DFT results

cubic GeC7 [P-43m] by PBE -> mixing enthalpy (reference states: C and Ge, both in space group Fd-3m) 718.7 meV/atom